Computed values

Compound	Space group	Theory	Remark	ΔH_mix relative to BaSrCuO2Se (I4/mmm) and BaSrPdO2Se (I4/mmm) [meV per atom]
Ba2 Cu1 O4 Pd1 Se2 Sr2	I-4m2, No. 119	DFT-HSE06	doubtful: the cell and its end members may not have kept one structure	9.265